* monoclinic Pd$_2$Zn$_6$Al (C2/m, monoclinic): r2SCAN (remark: metallic, and in good metals electrons carry most of the heat) Pugh ratio (K/G) 3.04, v$_l$ 4.38 km/s, transverse elastic wave velocity v$_t$ 2.10 km/s, mean sound velocity v$_m$ 2.36 km/s, Debye temp. 288 K, glass limit of κ$_{lat}$ 0.80 W/m·K